gaseous SeMe(SMe) (name: (methanethiolato)(methyl)selenium) was studied in r2SCAN-D4//ωB97X-D3(BJ) (remark: not checked against measurements), where its vertical IP equals 8.45 eV, its ionization energy (adiabatic) equals 7.67 eV, its adiabatic electron affinity (AEA) equals 0.50 eV and its anion VDE equals 1.73 eV.
Within CCSD(T)//ωB97X-D3(BJ), gaseous SiHEt2 (name: diethylhydridosilicon) (remark: not checked against measurements) is found to have a vertical IP of 7.50 eV, an ionization energy (adiabatic) of 6.54 eV, an EA_v of 0.50 eV and an anion VDE of 1.56 eV.
Within PBE0-D3(BJ)//ωB97X-D3(BJ), gaseous InMeI (name: iodo(methyl)indium) (remark: not checked against measurements) is found to have a vertical IP of 7.54 eV, an ionization energy (adiabatic) of 6.67 eV and an adiabatic electron affinity (AEA) of 2.14 eV.
gaseous AlCpCl (name: chloro(cyclopentadienyl)aluminium) was studied in r2SCAN-D4//ωB97X-D3(BJ) (remark: not checked against measurements), where its vertical IP equals 7.22 eV, its ionization energy (adiabatic) equals 5.98 eV, its EA_v equals 0.65 eV, its AEA with rearrangement upon electron attachment equals 1.55 eV and its anion vertical detachment energy (after anion rearrangement) equals 2.72 eV.
Within r2SCAN-D4//ωB97X-D3(BJ), gaseous c-C3H6 (name: cyclopropane) (remark: this method's mean absolute error is over its lab check's limit) is found to have a vertical IP of 10.67 eV.
Within ωB97M-V//ωB97X-D3(BJ), gaseous In(NMe2)3 (name: tris(dimethylamido)indium) (remark: not checked against measurements) is found to have a vertical IP of 7.54 eV, an ionization energy (adiabatic) of 7.05 eV, an adiabatic electron affinity (AEA) of 0.86 eV and an anion VDE of 1.64 eV.
Within r2SCAN-D4//ωB97X-D3(BJ), gaseous TiOBr (name: bromooxotitanium) (remark: not checked against measurements) is found to have a vertical IP of 8.33 eV, an ionization energy (adiabatic) of 7.77 eV, an EA_v of 1.53 eV and an adiabatic electron affinity (AEA) of 1.67 eV.
Within CCSD(T)//ωB97X-D3(BJ), gaseous RuO(OH)2 (name: dihydroxooxoruthenium) (remark: not checked against measurements; a ground state's spin is unsure; spin-contaminated) is found to have a vertical IP of 9.40 eV.